Task: estimate the r2SCAN result for a (110)-oriented surface of Au8Ag3In2 in Cmmm (21.0 Å slab).
Answer: work function 4.6 eV

Task: estimate the HSE06 result for CsRbAg6Te2S2 in Cm.
Answer: elastic Debye temperature 102.0 K

Q: What does LDA give for HfZr2S3Se3 in R3 (remark: doubtful: it includes the strain energy of another functional's geometry)?
A: The formation energy is -1.6 eV per atom.

Task: estimate the r2SCAN result for a (11-20)-oriented film of YHf2N3 (about 10 Å thick, orientation given in the ordered crystal's axes, with scandium in place of the outermost yttrium).
Answer: density of states within about 0.2 eV of the Fermi level 0.464 states/eV per atom

Task: estimate the r2SCAN+SOC result for In2BPAs2 in Imm2.
Answer: density of states within about 0.4 eV of the Fermi level 0.065 states/eV per atom

Task: estimate the r2SCAN result for Cu substituting for Sn in SnHg3Se4 in I-42m (1 in 4).
Answer: substitution energy -0.6 eV

Q: What does r2SCAN give for Mg2Sc2CoPd7Ga4 in Imma (dopants far apart)?
A: The density of states within about 0.4 eV of the Fermi level is 0.425 states/eV per atom, the spin polarisation near the Fermi level is -4.84 %, the net spin moment of the cell is 3.634 μB and the largest spin moment on one atom is 1.697 μB.

Q: What does r2SCAN give for a (001)-oriented surface of HgP2 in P43212 (9.8 Å slab)?
A: The ionization energy is 4.9 eV.

Q: What does r2SCAN give for Sn substituting for Fe in Rb3FeO3 in C2/m (1 in 6)?
A: The substitution energy is 0.9 eV.

Q: What does SCAN give for Cs2TeO3 in P3?
A: The theoretical widest gap near the Fermi level is 3.837 eV and the theoretical gap between filled and empty levels is 3.837 eV.

Q: What does optB88-vdW give for a (100)-oriented surface of SrIrBN in P4/nmm (5.6 Å slab)?
A: The work function is 3.3 eV.

Task: estimate the LDA result for a (100)-oriented surface of tetragonal zircon BiVO4 (3.7 Å slab).
Answer: theoretical band gap 3.1 eV

Q: What does r2SCAN+D3(BJ)-ATM give for As substituting for O (2-fold site) in InSeO3F in P21/m (1 in 12)?
A: The theoretical widest gap near the Fermi level is 1.127 eV and the theoretical gap between filled and empty levels is 1.127 eV.

Task: estimate the MS0 result for a (010)-oriented surface of Ti2HgBr4 in C2/m (3.4 Å slab).
Answer: electron affinity 3.0 eV

Task: estimate the HSE06 result for a (010)-oriented surface of BaSn2Te3 in P-1 (7.0 Å slab) (remark: doubtful: it includes the strain energy of another functional's geometry).
Answer: surface energy 0.4 J/m²

Q: What does PBEsol give for the Mo_Cu defect in delafossite CuGaO2 in R-3m (14.3% Mo-doped)?
A: The net spin moment of the cell is 4.916 μB.

Q: What does HSE06 give for the (10-10) surface of Co2AuCuSn4 in P-3m1 (3.5 Å film)?
A: The density of states within about 0.2 eV of the Fermi level is 0.401 states/eV per atom, the spin polarisation near the Fermi level is 9.01 % and the largest spin moment on one atom is 2.049 μB.

Task: estimate the r2SCAN+D3(BJ) result for the neutral V_Sn defect (next to 6 S) in a sheet of Sn4TeS7 (pure-element reservoirs, 36-atom supercell) (remark: doubtful: it includes the strain energy of another functional's geometry).
Answer: formation energy 4.2 eV

Task: estimate the r2SCAN result for the Bi_Te defect (next to 2 V and 1 Zr) in a sheet of ZrV2Te6 (substituted fraction x = 1/18) (remark: doubtful).
Answer: work function 5.1 eV

Task: estimate the r2SCAN result for a (11-20)-oriented surface of Mo3MnAl2C2 in P3m1 (5.9 Å slab) (remark: doubtful).
Answer: surface energy 2.4 J/m²

Task: estimate the r2SCAN result for the neutral Al_Ti defect (site 2 of 3) in Ti5TaAl2C4 in P-3m1 (48-atom host supercell).
Answer: mean outward shift of the defect site's first shell of neighbours 0.024 Å and largest shift of a host atom 0.025 Å

Task: estimate the HSE06 result for a (11-20)-oriented surface of LiNbO2 in R3m (10.1 Å slab).
Answer: electron affinity 2.4 eV

Task: estimate the PBEsol result for As substituting for Si in V6RhSi in Pm-3 (1 in 4).
Answer: density of states within about 0.4 eV of the Fermi level 1.146 states/eV per atom

Task: estimate the PBEsol result for the (110) surface of Ta8Au in I4/mmm (20.4 Å film).
Answer: density of states within about 0.2 eV of the Fermi level 0.907 states/eV per atom

Task: estimate the r2SCAN result for the neutral V_In defect (site 2 of 4) in In4Ga3P2As5 in R3m (pure-element reservoirs, 42-atom supercell) (remark: doubtful).
Answer: formation energy 3.4 eV

Q: What does r2SCAN+SOC give for a (100)-oriented surface of V3Mo8 in C2/m (4.7 Å slab)?
A: The theoretical band gap is 0.0 eV.

Q: What does PET-OMAD-S (machine-learned potential) give for ZrTiSn2Te8 in Cm (remark: doubtful: it includes the strain energy of another functional's geometry)?
A: The energy of mixing from TiSnTe4 and ZrSnTe4 in the Cmc21 structure is 1.644 meV/atom.

Task: estimate the DD-r2SCANH result for Na2LiTlCl6 in R3 (remark: doubtful).
Answer: theoretical widest gap near the Fermi level 5.559 eV

Task: estimate the HSE06 result for the (110) surface of CrRu2Zn in P4/mmm (6.1 Å film).
Answer: theoretical band gap 0.0 eV

Q: What does r2SCAN give for BaSeAs2O8 in C2/m?
A: The shear modulus (Hill average) is 33.69 GPa, the Young's modulus (Hill average) is 84.32 GPa, the Poisson's ratio (Hill average) is 0.251, the longitudinal speed of sound in a polycrystal is 4.711 km/s, the transverse speed of sound in a polycrystal is 2.715 km/s and the elastic Debye temperature is 364.2 K.

Q: What does SevenNet-l3i5 (machine-learned potential) give for the neutral V_In defect (site 2 of 7) in In7GaP5As3 in P3m1 (pure-element reservoirs, 48-atom supercell)?
A: The formation energy is 2.3 eV.

Q: What does vdW-DF3-opt2 give for a (11-20)-oriented surface of Nb4AlGeC2 in P-6m2 (7.9 Å slab)?
A: The theoretical band gap is 0.0 eV.